Formula	Symmetry	Theory	Lowest optical phonon at the zone centre (negative if imaginary) [cm⁻¹]
AsSCl	P3m1	HSE06+D3(BJ)	92.66